Computed values

With PBEsol+DMFT, we obtain for the (110) surface of IrCoAl2 [P4/mmm] (6.2 Å film) a largest paramagnetic-state d-shell local moment at long times of 0.371 Bohr magnetons, a maximum instantaneous local moment of a d shell of 1.421 Bohr magnetons and a quasiparticle mass renormalisation of 1.479.
Calculations on a neutral Se interstitial in Y6GeP2Se3 [P-1] (36-atom cell, from the pure elements) with DFT-HSE06 (remark: doubtful: it includes the strain energy of another functional's geometry) yield an E_form of 2.30 eV.